TASK gives O vacancy near the amorphous HfO2/amorphous InGaZn4O7 interface (at a depth of 1.8 Å in amorphous InGaZn4O7 from interface 1) (remark: one site in one model; one charge is only metastable; the glass itself may hold the carrier; a lower structure may be missing; the same calculation in HSE06 missed its lab check) a transition level above valence band of amorphous InGaZn4O7 (+2/0) of 2.34 eV.